Calculated properties

formula; space group; functional; calculated band gap Eg [eV]
S2SeSn5Te2; No. 12; WC; 0.00